Calculated properties

Ag on Si's site in 4H-SiC (P63mc) (4H polytype, charge -1, spin 1, on the hexagonal site of Si, about C3v symmetry) was studied in r2SCAN on HSE06 geometries, where its spin population summed over all Ag atoms equals 0.34 electrons, its spin population summed over all C atoms equals 1.53 electrons and its spin population summed over all Si atoms equals 0.13 electrons.